Calculated properties

compound	space group	system	method	remark	result	lab value
PtAgRbF₆	P312, no. 149	O on the F site, dopant: O, 5.56%	DD-r²SCANH	doubtful	computed widest DOS gap near the Fermi level E_F 5.656 eV	-
Mo₃Tb₂Si₄	P2₁/c, no. 14	(010) facet, 3.4 Å thick	PBEsol	-	net magnetization 1.33 μB/atom	-
ordered Sn₀.₀₆₂₅Ge₀.₇₅Si₀.₁₈₇₅	Pm, no. 6	neutral Ge antisite on the Si site (site 3 of 3), 32 atoms/cell	PBEsol	-	computed energy gap between occupied and unoccupied states 0.000 eV	-
SnAlTi₂	P4/mmm, no. 123	neutral interstitial C atom, 32 atoms/cell	HSE06	-	average DOS within approximately ±0.4 eV of the Fermi level 0.495 states/eV per atom	-
Co₆IrTi	P4/mmm, no. 123	Ni on the Ir site, 1/4 substitution	PBEsol	-	ΔE_sub 0.11 eV	-
CdCN2	R-3m	-	HSEsol	-	computed widest DOS gap near the Fermi level E_F 3.539 eV; computed energy gap between occupied and unoccupied states 3.539 eV	-
AlCuPtY₃Mg₃	P3, no. 143	neutral native Pt interstitial, 27 atoms/cell	HSE06	-	average DOS within approximately ±0.4 eV of the Fermi level 0.540 states/eV per atom	-
Ca3SeC3	P-6m2	(11-20) surface, 10.1 Å film	r2SCAN	-	valence band maximum below the vacuum level 3.29 eV	-
Pd₂HfSi₂	I4/mmm, no. 139	neutral Pd antisite on the Hf site, 25-atom simulation cell, with respect to the elemental phases	MS1	doubtful: it includes the strain energy of another functional's geometry	energy of formation 1.83 eV	-
NiPd₅	P4/mmm, no. 123	(110) facet, 3.8 Å thick	PBEsol	doubtful	average DOS within approximately ±0.2 eV of the Fermi level 1.784 states/eV per atom; spin polarization ratio near the Fermi energy -33.26 %	-
ilmenite-type NbLiO₃	-	Rh on the Nb site, 1/8 substitution	DD-RSH-CAM	doubtful	computed widest DOS gap near the Fermi level E_F 2.919 eV	undoped NbLiO3 (phase not stated): band gap 4.19 eV (6 K, indirect, optical absorption)
SnPd₄Sr₂Sb₃	P-4m2, no. 115	neutral Sb monovacancy (4-fold site), 30-atom simulation cell, with respect to the elemental phases	PET-OMAD-S (machine-learned potential)	-	energy of formation 1.85 eV	-
Hf₂Cu₂Sc₂AsS₇	Pmc2₁, no. 26	distant dopant pair	WC	doubtful: it includes the strain energy of another functional's geometry	pair interaction energy (negative = attractive) -0.059 eV	-
BiPdCa	-	(110) film, ≈7-Å-thick layer	HSE06	-	computed electronic band gap 0.00 eV	-
Ag₆Ba₂As₅	I4/mmm, no. 139	(101) facet, 8.9 Å thick	SevenNet-l3i5 (machine-learned potential)	-	E_surf 0.46 J m⁻²	-
Zr6RuTe2	P31m	Cl substituting for Te, 1 in 6	r2SCAN	-	ΔE_sub 1.40 eV	-